Simulation summary

CH3CH2CH2CH adsorbed on Si/Ti-terminated C54-TiSi2(131) (axes a < b < c) by optB88-vdW//rev-vdW-DF2 (remark: the same calculation in rev-vdW-DF2 missed its lab check) => E<sub>f</sub> (vs. CH<sub>4</sub>(g), H<sub>2</sub>(g)) 1.82 eV
MoO<sub>2</sub>(HCl)NCl adsorbed on the Mo/N-terminated (001) surface of β-Mo<sub>2</sub>N by rev-vdW-DF2 (remark: this method missed its lab check; some starts fell apart, so it may be short-lived) => formation energy (reference states: Mo(s), HCl(g), NH<sub>3</sub>(g), H<sub>2</sub>O(g), H<sub>2</sub>(g)) -4.06 eV